## α-cristobalite SiO2(101) with 4.9 single silanols per nm², band of the O-H stretch of weakly hydrogen-bonded OH bonded to Si (the higher in wavenumber of 2 such; 2 modes per cell) at the reacting site before the step O-H* + Mo(NtBu)2(NMe2)2 → O-Mo(NtBu)2(NMe2)* + HNMe2, 1.6 nm² cell
rev-vdW-DF2 results
remark: such values missed their lab check in r2SCAN+rVV10
harmonic vibrational frequency (intensity-weighted average): 3622 cm⁻¹

## (0001) surface of β-Si3N4 bearing 6.0 NH2 and 6.0 NH per square nanometer, loss peak (mostly the bend of NH bonded to two Si) in the infrared difference spectrum (after less before, reacting groups only, field normal to the surface, 20 cm-1 line width) of the step N-H* + B2H6 → N-B2H5* + H2, in-plane cell area of 1.5 nm²
r²SCAN+rVV10 results
remark: such values missed their lab check in r2SCAN+rVV10; the product may have lower forms
harmonic normal-mode frequency: 1219 cm⁻¹

## 2×1-reconstructed (100) face of silicon with one hydrogen atom chemisorbed on every dimer atom, band of the antisymmetric deformation of CH3 bonded to C (12 modes per cell) at the reacting site after the step Si-H* + Mo(NtBu)2(NMe2)2 → Si-Mo(NtBu)2(NMe2)* + HNMe2, in-plane cell area of 1.2 nm²
rev-vdW-DF2 results
remark: the product may have lower forms
harmonic vibrational frequency (intensity-weighted average): 1435 cm⁻¹